DFT results

bare Cu(111), ordered monolayer of the alcohol C12H26O (R-OH → RO* + ½ H2, R = dodecyl), 3.64 molecules per nm², 1 per cell by optB88-vdW on rev-vdW-DF2 geometries (remark: not checked against measurements; noisy by about 0.05 eV) -> work function Φ of the uncoated substrate 5.08 eV